Calculated properties

Task: estimate the LDA result for Pb2CdSeS2 (C2/c, monoclinic) (remark: doubtful: it includes the strain energy of another functional's geometry).
Answer: mixing energy relative to Pb2CdS3 and Pb2CdSe3 in the Immm structure 5.026 meV atom⁻¹